1. amorphous SiO2 with 4.1 OH per nm², band of the Si-O stretch of OH bonded to Si (mixed with the bend of OH bonded to Si; motion of the slab's own bonds; the higher in wavenumber of 2 such; one mode per cell) at the reacting site after the step O-H* + O-HfCl3* → (O)2HfCl2* + HCl (earlier: HfCl4 binds at O-H and loses Cl as HCl), 1.5 nm² cell: r²SCAN+rVV10 (remark: not checked against measurements; one small patch, and a learned potential made the glass; the product may have lower forms) infrared intensity I_⊥ (per cell, field perpendicular to the surface plane) 35 km/mol
2. β-Si3N4(0001) with NH2 and NH coverages of 6.0 and 6.0 nm⁻², band of the antisymmetric N-H stretch of weakly hydrogen-bonded NH2 bonded to Si (one mode per cell) at the reacting site before the step N-H* + SiH2I2 → N-SiH2I* + HI, cell area 1.5 nm²: rev-vdW-DF2 (remark: not checked against measurements) infrared intensity I_⊥ (per cell, field perpendicular to the surface plane) 3.7 km/mol
3. Si(100)-(2×1), with one H on each dimer atom, band of the bend of SiH bonded to three Si (2 modes per cell) at the reacting site before the step Si-H* + AlMe3 → Si-AlMe2* + CH4, 1.2 nm² cell: r²SCAN+rVV10 (remark: not checked against measurements; this method's intensities are noisy on Si and Ge, and weak ones by twofold or more) infrared intensity I_⊥ (per cell, field perpendicular to the surface plane) 0.9 km/mol